DFT results

| crystal | space group | system | method | remark | result |
|---|---|---|---|---|---|
| CaCuIn2 | Cmcm | (010) surface, 16.0 Å film | GGA-PBEsol | - | average nearest-neighbor distance 2.775 Å; slab thickness between the outermost nuclei 14.27 Å; separation of the closest pair of atoms 2.682 Å |
| MgO4S | I41/amd | (100) surface, 9.9 Å film | HSE | - | calculated direct band gap 7.455 eV |
| Co2PtTe6 | P-31m | - | GGA-PBEsol | - | lowest optical phonon frequency at Γ (imaginary shown as negative) 82.55 cm-1 |
| Ag2I6Tc | R-3 | Li_i^{0} center, 36-atom cell | rVV10 | - | electronic density of states near the Fermi level (within about 0.4 eV) 0.811 states/eV per atom |
| Br6CrCs2K | Fm-3m | (110) surface, 7.9 Å film | SevenNet-0 (machine-learned potential) | - | surface energy 0.11 J m⁻² |
| NbPtS4 | P-3m1 | Br_S center (next to 3 Nb), 1 in 16 | optB88-vdW | doubtful: it includes the strain energy of another functional's geometry | substitutional energy -0.33 eV |
| Ga3V5 | I-4m2 | H_i^{0} center, 32-atom cell, V-rich | rMS-RPBEl | doubtful: it includes the strain energy of another functional's geometry | E_form 0.56 eV |
| KNaTa2O6 | Amm2 | Sn substituting for Ta, 1 in 6 | r²SCAN | - | unit cell dimension a 7.961 Å; unit-cell edge length b 5.634 Å; cell parameter along the c axis 5.632 Å; avg. dopant–NN distance (6 neighbors) 2.040 Å; volumetric strain based on volume per atom 1.032 % |
| AgCa2Ge4Pt3 | P-4m2 | V_Pt^{0} center (5-fold site), 30-atom cell | r²SCAN+D3(BJ) | - | electronic density of states near the Fermi level (within about 0.4 eV) 0.421 states/eV per atom |
| Hf2TaS4Se2 | P-3m1 | Cl substituting for S (site 2 of 2), 1 in 16 | r²SCAN | doubtful: it includes the strain energy of another functional's geometry | substitutional energy 0.10 eV |
| Ge3Te4 | - | thin (001)-oriented layer, about 12 Å thick, with Se for the outermost Te | TM | doubtful | electronic density of states near the Fermi level (within about 0.2 eV) 0.417 states/eV per atom |
| BaF4Mg | Cmc21 | (010) surface, 7.3 Å film | GGA-PBEsol | - | ionisation energy 8.26 eV |
| MoSi2-type PdTi2 | - | Rh_Ti center, 1 in 18 | GGA-PBEsol | - | substitutional energy 0.06 eV |
| cubic InN | - | - | v2-sregTM | - | calculated energy of the lowest unoccupied state relative to the highest occupied state 0.000 eV |
| Br3KSn | Cmcm | (100) surface, 4.3 Å film | HSE | - | calculated direct band gap 3.142 eV |
| half-Heusler BiPdYb | - | (110) surface, 4.7 Å film | r²SCAN | - | average nearest-neighbor distance 2.722 Å; slab thickness between the outermost nuclei 2.399 Å; separation of the closest pair of atoms 2.691 Å |
| Zr2Ta4C5Si | Pm | neutral N interstitial, 24-atom cell | r²SCAN | - | greatest distance moved by any host atom 0.129 Å |
| SiCN2 | Pmn21 | - | DD-PBE0 | - | calculated VBM–CBM gap 2.88 eV |
| N8Si3Zr3 | R3 | C_N center (next to 3 Zr), 1 in 16 | MACE-MPA-0 (machine-learned potential) | - | substitutional energy 3.34 eV |
| CuLaPdSb2 | P4/nmm | Cu_Sb^{0} center (4-fold site), 40-atom cell, from the pure elements | HSE | doubtful: it includes the strain energy of another functional's geometry | E_form 0.38 eV |
| Y8InSe4 | I4/m | (101) surface, 7.5 Å film | HISS | doubtful: it includes the strain energy of another functional's geometry | surface energy 1.04 J m⁻² |
| In4Mg9 | I4/m | Au_Mg center (site 3 of 3), 1 in 27 | PET-OMAD-S (machine-learned potential) | - | substitutional energy -0.74 eV |
| Cd2O5U | C2/c | U_i^{0} center, 32-atom cell | GGA-PBEsol | - | greatest distance moved by any host atom 2.009 Å |
| CoFe2Ni4 | R3m | (11-20) surface, 6.2 Å film | r²SCAN | - | net magnetic moment μ 1.55 Bohr magnetons per atom |
| Cu4GeHg2PbS6Se2 | Cm | - | HSE | - | calculated VBM–CBM gap 0.30 eV |
| GaPdSc | P-6m2 | (11-20) surface, 8.7 Å film | HSEsol | doubtful: it includes the strain energy of another functional's geometry | surface energy 1.76 J m⁻² |
| In2Ga3PSb4 | R3m | (11-20) surface, 8.7 Å film | rev-vdW-DF2 | doubtful: it includes the strain energy of another functional's geometry | surface energy 0.40 J m⁻² |
| N3SiTi4 | P63/mmc | - | rVV10 | - | electronic density of states near the Fermi level (within about 0.4 eV) 0.487 states/eV per atom |
| SrZn2Sb2O8 | P-3 | - | HSE | - | ΔE_f -1.64 eV atom⁻¹ |
| PtV7 | I4/mmm | (100) surface, 6.3 Å film | r²SCAN | - | work function 4.77 eV |
| AlInN3Sc | P3m1 | Zn_In center (site 1 of 2), 1 in 6 | r²SCAN | - | substitutional energy 1.18 eV |
| CdFHO | - | thin (010)-oriented layer, about 11 Å thick (on the ordered crystal's own axes), with Cl for the outermost F | HSE | - | calculated VBM–CBM gap 3.46 eV |